PBEsol gives PtCo3 (space group Pm-3m) a net moment of 1.4 μB per atom. SevenNet-0 (machine-learned potential) gives Ba2CuAs (space group Fm-3m) a shear modulus (Hill average) of 8.75 GPa, a Young's modulus (Hill average) of 23.75 GPa, an elastic constant C11 of 41.87 GPa, an elastic constant C12 of 20.61 GPa, an elastic constant C44 of 7.68 GPa and a highest zone-centre vibration of the computed cell of 78.39 cm⁻¹.